{"compound": "electron-impact appearance of NbCl5⁺ from gaseous NbCl5(thf), with neutral THF and 2 e⁻ as co-products", "system": "thf: tetrahydrofuran", "method": "ωB97M-V//ωB97X-D3(BJ)", "remark": "not checked against measurements", "thermochemical reaction threshold ΔE(0 K) [eV]": 11.21}
{"compound": "gas-phase dissociative ionization e⁻ + Ni(MeCp)(OH) → Ni(MeCp) + OH⁺ + 2 e⁻", "method": "CCSD(T)//ωB97X-D3(BJ)", "remark": "not checked against measurements", "thermochemical reaction threshold ΔE(0 K) [eV]": 17.10}
{"compound": "gas-phase ion-pair formation e⁻ + SeH(SMe) → SeH⁻ + SMe⁺ (rearranged) + e⁻", "method": "r²SCAN-D4//ωB97X-D3(BJ)", "remark": "not checked against measurements", "thermochemical reaction threshold ΔE(0 K) [eV]": 8.18}
{"compound": "gas-phase ion-pair formation e⁻ + SnCl2(NEtMe) → SnCl(NEtMe)⁺ + Cl⁻ + e⁻", "method": "CCSD(T)//ωB97X-D3(BJ)", "remark": "not checked against measurements", "thermochemical reaction threshold ΔE(0 K) [eV]": 6.50}
{"compound": "the gas-phase ion-pair formation e⁻ + Ti(NMe2)(OH)3 → Ti(OH)3⁻ + NMe2⁺ (rearranged) + e⁻", "method": "ωB97M-V//ωB97X-D3(BJ)", "remark": "not checked against measurements", "thermochemical reaction threshold ΔE(0 K) [eV]": 8.43}
{"compound": "gas-phase dissociative electron attachment e⁻ + Sc(NEtMe)2(OH) → Sc(NEtMe)2 + OH⁻", "method": "B2GP-PLYP-D3(BJ)//ωB97X-D3(BJ)", "remark": "not checked against measurements", "thermochemical reaction threshold ΔE(0 K) [eV]": 3.83}
{"compound": "gas-phase dissociative ionization e⁻ + CrCp(CO)2(NO) → CrCp(CO)(NO) + CO⁺ + 2 e⁻", "method": "ωB97M-V//ωB97X-D3(BJ)", "remark": "not checked against measurements; the double hybrid and the other functionals disagree; spin-contaminated", "thermochemical reaction threshold ΔE(0 K) [eV]": 15.34}
{"compound": "gas-phase dissociative electron attachment e⁻ + Sn(OEt)4 → Sn(OEt)3 + OEt⁻", "method": "ωB97M-V//ωB97X-D3(BJ)", "remark": "not checked against measurements", "thermochemical reaction threshold ΔE(0 K) [eV]": 1.62}
{"compound": "gas-phase dissociative ionization e⁻ + Ti(SiH3)(NMe2)3 → Ti(NMe2)3 + SiH3⁺ + 2 e⁻", "method": "B2GP-PLYP-D3(BJ)//ωB97X-D3(BJ)", "remark": "not checked against measurements", "thermochemical reaction threshold ΔE(0 K) [eV]": 10.73}
{"compound": "gas-phase dissociative electron attachment e⁻ + P(NH2)(NHtBu)2 → P(NHtBu)2 + NH2⁻", "method": "ωB97M-V//ωB97X-D3(BJ)", "remark": "not checked against measurements", "thermochemical reaction threshold ΔE(0 K) [eV]": 2.80}
{"compound": "the gas-phase ion-pair formation e⁻ + MnCp(CO)2(OH2) → Mn(CO)2(OH2)⁺ + Cp⁻ + e⁻", "method": "ωB97M-V//ωB97X-D3(BJ)", "remark": "not checked against measurements", "thermochemical reaction threshold ΔE(0 K) [eV]": 7.41}
{"compound": "gas-phase ion-pair formation e⁻ + CrO2(OH)(OiPr) → CrO2(OH)⁻ + OiPr⁺ (rearranged) + e⁻", "method": "B2GP-PLYP-D3(BJ)//ωB97X-D3(BJ)", "remark": "not checked against measurements; the double hybrid and the other functionals disagree", "thermochemical reaction threshold ΔE(0 K) [eV]": 7.79}
{"compound": "gas-phase electron-impact dissociative ionization Zr(GeH3)Cl3 + e⁻ → Cl⁺ + Zr(GeH3)Cl2 + 2e⁻", "method": "CCSD(T)//ωB97X-D3(BJ)", "remark": "not checked against measurements", "thermochemical reaction threshold ΔE(0 K) [eV]": 18.01}
{"compound": "gas-phase ion-pair formation e⁻ + Ir(NMe2)2 → Ir(NMe2)⁻ + NMe2⁺ (rearranged) + e⁻", "method": "B2GP-PLYP-D3(BJ)//ωB97X-D3(BJ)", "remark": "not checked against measurements; spin-contaminated", "thermochemical reaction threshold ΔE(0 K) [eV]": 8.51}
{"compound": "gas-phase dissociative electron attachment e⁻ + BCl2(hmds) → BCl(hmds)⁻ (rearranged) + Cl", "system": "hmds: bis(trimethylsilyl)amido", "method": "B2GP-PLYP-D3(BJ)//ωB97X-D3(BJ)", "remark": "not checked against measurements", "thermochemical reaction threshold ΔE(0 K) [eV]": 2.73}
{"compound": "the gas-phase dissociative electron attachment e⁻ + Ti(C5Me5)H3 → TiH3⁻ + C5Me5", "method": "r²SCAN-D4//ωB97X-D3(BJ)", "remark": "not checked against measurements", "thermochemical reaction threshold ΔE(0 K) [eV]": 2.78}